Computed values

Cu3Ag6In2 (C2/m, No. 12); MACE-MPA-0 (machine-learned potential) (remark: without LO-TO splitting); top optical phonon 155 cm⁻¹
In2AlN2Sb (P3m1); PET-OMAD-S (machine-learned potential) (remark: without LO-TO splitting); top optical phonon 740 cm⁻¹
COSe (R3m, No. 160), (10-10) biaxial strain, ε = +4.5%; rVV10 (remark: without LO-TO splitting); top optical phonon 1915 cm⁻¹
RbBrF2 (R-3m, No. 166); vdW-DF-cx (remark: without LO-TO splitting); top optical phonon 441 cm⁻¹
C18H12N2O2 (P-1, No. 2); rVV10 (remark: without LO-TO splitting); top optical phonon 3125 cm⁻¹
RhGa2 (Fm-3m); LDA (remark: without LO-TO splitting); top optical phonon 192 cm⁻¹
BaNbP2 (R-3m); PET-MAD-S 1.6 (machine-learned potential) (remark: without LO-TO splitting); top optical phonon 345 cm⁻¹
SrLaRu2Ge2 (P4mm, No. 99); MACE-MPA-0 (machine-learned potential) (remark: without LO-TO splitting); top optical phonon 219 cm⁻¹